We ran r2SCAN+rVV10 on SSe2Sn2 (space group Cmc2_1, #36) and found that its total DOS at the Fermi energy calculated with SOC is 0.46 per eV per atom.

When N6UY5 (space group C2/m, #12) is calculated with r²SCAN, the total DOS at the Fermi energy calculated with SOC is 0.35 per eV per atom.

When YbIrGe3 (space group I4mm) is calculated with r²SCAN, the total DOS at the Fermi energy calculated with SOC is 0.78 per eV per atom.

We ran r²SCAN on SnY6Zn2 (space group Immm, #71) and found that its total DOS at the Fermi energy calculated with SOC is 0.65 per eV per atom.

When Mg4Pd15Te (space group P4/mmm, #123) is calculated with r²SCAN, the total DOS at the Fermi energy calculated with SOC is 0.82 per eV per atom.

When B4IrY (space group Pbam, #55) is calculated with r²SCAN, the total DOS at the Fermi energy calculated with SOC is 0.18 per eV per atom and the cohesive energy with SOC is 6.52 eV per atom.

We ran r2SCAN+rVV10 on MoS2Se2Te2W2 (space group P3m1, #156) and found that its total DOS at the Fermi energy calculated with SOC is 0.04 per eV per atom.

When Ca2PtSi (space group Amm2, #38) is calculated with r²SCAN, the total DOS at the Fermi energy calculated with SOC is 0.52 per eV per atom and the cohesive energy with SOC is 4.33 eV per atom.

We ran r²SCAN on In5MgSn4 (space group P4/mmm, #123) and found that its total DOS at the Fermi energy calculated with SOC is 0.48 per eV per atom.

We ran r²SCAN on Ta3Rh4Cu (space group Pmma) and found that its total DOS at the Fermi energy calculated with SOC is 0.59 per eV per atom and its cohesive energy with SOC is 6.39 eV per atom.

When Hf2GeC (space group P63/mmc) is calculated with r²SCAN, the total DOS at the Fermi energy calculated with SOC is 0.35 per eV per atom.

When La3Th2UN6 (space group C2/m) is calculated with r²SCAN, the total DOS at the Fermi energy calculated with SOC is 0.35 per eV per atom.

We ran r²SCAN on Hf2SiZn (space group P2_1/m, #11) and found that its total DOS at the Fermi energy calculated with SOC is 0.50 per eV per atom and its cohesive energy with SOC is 5.14 eV per atom.

We ran r²SCAN on HfRuTi (space group Imma, #74) and found that its total DOS at the Fermi energy calculated with SOC is 0.85 per eV per atom and its cohesive energy with SOC is 6.11 eV per atom.

We ran r²SCAN on NW (space group Pnma, #62) and found that its total DOS at the Fermi energy calculated with SOC is 0.40 per eV per atom and its cohesive energy with SOC is 6.43 eV per atom.

When WZn3Zr4 (space group P4/mmm, #123) is calculated with r²SCAN, the total DOS at the Fermi energy calculated with SOC is 0.59 per eV per atom and the cohesive energy with SOC is 4.50 eV per atom.